Simulation summary

compound & case & method & remark & BE(Mg 2p3/2) relative to E$_{vac}$ of the surface prior to adsorption (single-line experimental calibration) [eV] \\
\hline
bare MgO (100) substrate & surface Mg atom (bonded to 5 O, and to F of the adsorbate; 2.2 Å below the adsorbate-free surface's top heavy atom) beside reacted CF2 (split into CO (with O from the slab, on Mg) and 2 × F (on Mg)), coverage 0.71 per nm² & PBEsol ΔSCF on r2SCAN+rVV10 geometries & its lab check passed, but had no case like this; its calibration, in a metal, may not carry over; other products may be lower & 53.31 \\